Simulation summary

Crystal  Symmetry  Functional  Remark  Mixing enthalpy with respect to P4/mmm CsCaHF$_{2}$ and P4/mmm CsCaHCl$_{2}$ [meV per atom]
Cs2Ca2H2ClF3  Fmmm  HISS  doubtful: the cell and its end members may not have kept one structure  34.53